First-principles data

MgAuAl₃ (space group I4mm) | r2SCAN meta-GGA | D(EF) with spin-orbit interaction: 0.22 per eV per atom
EuBrCl (space group Pnma) | r²SCAN+rVV10 | opposite-spin valence band edge below the VBM: 3.46 eV | onset of opposite-spin states above the bottom of the conduction band: 0.47 eV
Mg₆Pt₂Au (space group P3̄m1) | r2SCAN meta-GGA | interband contribution to ε2 at 3 eV: 7.2 | interband contribution to ε2 at 5 eV: 3.5
K6ZnO4 (space group P63mc) | r²SCAN shifted to the HSE06 gap | n⊥c (λ = 589 nm): 1.81 | index of refraction along c at a wavelength of 589 nm: 1.79
Ti₄CrGa₃ (space group I4/mmm) | r2SCAN meta-GGA | n(Ga 4p) per atom summed over filled states: 2.5 | occupied Ga 4p band center relative to the Fermi level: -3.31 eV
La₂NiIr₄Ga₃ (space group P4̄m2) | r2SCAN meta-GGA | average partial charge on lanthanum by Bader partitioning: 1.66 e | average partial charge on nickel by Bader partitioning: 0.04 e | average partial charge on iridium by Bader partitioning: -1.17 e | average partial charge on gallium by Bader partitioning: 0.44 e
Li₃PaU₃S₈ (space group R3̄m) | r2SCAN meta-GGA | magnetic moment per atom: 0.67 μB/atom
K2BiAlTe4 (space group I-42m) | r²SCAN with spin–orbit coupling | VB spin splitting: 4 meV | magnitude of the conduction-band spin splitting: 180 meV